Calculated properties

Compound & System & Theory & Remark & Result \\
\hline
a-Si$_{3}$N$_{4}$ with an areal density of 4.3 per nm² for NH$_{2}$ and 4.3 per nm² for NH & reaction C5H7O2* + H2 → Hacac + H* at a full inhibitor layer of acetylacetone (enol) (bound by Hacac + NH2* → C5H7O2* + NH3; 3.4 per nm²), 1.16 nm² surface unit cell, gas-phase pressure of 10 Pa & transition-state theory on HSE06-D3(BJ)//r2SCAN+rVV10 & r2SCAN+rVV10 missed its lab check on layers' densities and losses; its edge-sharing tetrahedra may be unusually reactive; one patch of a glass that a learned potential made; the slab has a lower form & Arrhenius activation energy of desorption of the gaseous product (250 °C) 0.56 eV; log10 of the rate constant of desorption of the gaseous product in s⁻¹ (250 °C) 11.7 \\
the gas-phase insertion VCl4 + SiH2 → V(SiH2Cl)Cl3 & - & r2SCAN-D4//ωB97X-D3(BJ) & the same calculation in ωB97M-V missed its lab check on transition metals' reaction enthalpies & reaction enthalpy at 298 K -213.7 kJ/mol \\
bis(1-dimethylamino-2-propoxo)copper adsorbed on hydroxylated α-Al2O3(0001), with 15.3 bridging OH per nm² & coverage 0.73 per nm², intact & ωB97M-V//r2SCAN+rVV10 & not checked against measurements & adsorption energy (negative if bound) -1.63 eV \\
hydroxylated monoclinic HfO2(-111), with 2.3 terminal OH and 2.3 bridging OH per nm² & Hf atom (in C9H24HfN3O3; bonded to 3 N, and to 2 O of the surface) of the adsorbed product of the step O-Hf(NEtMe)3* + O3 → O-Hf(NEtMe)2(NMeCHMe-OOOH)* (earlier: Hf(NEtMe)4 binds at O-H and loses NEtMe as HNEtMe), coverage 0.76 per nm² & PBEsol ΔSCF on r2SCAN+rVV10 geometries & its lab check passed, but had no case like this; its calibration, in a metal, may not carry over; the product may have lower forms; less sure for a transition metal in a compound & core-level Hf 4f7/2 binding energy (from the vacuum level of the adsorbate-free surface, calibrated to one measured line) 20.51 eV \\
InGaZnO$_{4}$ (amorphous) & O atom (bonded to 2 In and 1 Ga; 3.80 Å from the defect) at an O vacancy holding two H (charge +2; as one H on metal and a hydroxyl; the missing O was bonded to 3 In; nearest metals In at 2.0 Å, In at 2.1 Å, In at 2.3 Å, Zn at 3.1 Å and In at 3.2 Å) & DFT-r2SCAN & such values missed their lab check; a learned potential made the glass & quadrupole coupling C_Q of ¹⁷O 5.11 MHz; field-gradient asymmetry η 0.54 \\
wurtzite AlN with Mg on 4.17% of the cation sites and Si on 4.17% of the cation sites & stress-free, one quasi-random Al44Mg2Si2N48 cell, uniform polarization reversal through the layered hexagonal structure & r2SCAN+rVV10 & this method missed its lab check; real films switch at far lower fields & intrinsic coercive field from the path's steepest slope (forward) 32.4 MV/cm; intrinsic coercive field from the path's steepest slope (backward) 32.5 MV/cm \\
gas-phase reaction Ir(hfac)(cod) → Ir(hfac) + cod & cod: 1,5-cyclooctadiene, hfac: hexafluoroacetylacetonato & a collision-limit estimate on ωB97M-V//PBE0-D3(BJ) & not checked against measurements & log10 of an upper bound on the high-pressure rate constant in s⁻¹ (200 °C) -32.4; log10 of an upper bound on the high-pressure rate constant in s⁻¹ (300 °C) -23.1; log10 of an upper bound on the high-pressure rate constant in s⁻¹ (400 °C) -16.5 \\
initially bare Si(100), with buckled dimers (p(2×2)), after adding 10.2 Cl per nm² & one impact of a neutral 25 eV Ar atom, incident along the normal, aimed at a point 0.1 Å from the highest atom, which is Cl, on a line that passes 0.10 Å from Cl 1.0 Å above the top and 1.68 Å from Si at the top, slab at 0 K, depths below the host's highest atom, negative above it & r2SCAN molecular dynamics & one trajectory, not a mean & gain in potential energy (at 1.2 fs) 0.00 eV; gain in potential energy (at 7.1 fs) 0.11 eV; gain in potential energy (at 13.1 fs) 1.33 eV; gain in potential energy (at 19.5 fs) 7.85 eV; gain in potential energy (at 24.4 fs) 12.60 eV; gain in potential energy (at 46.1 fs) 6.22 eV \\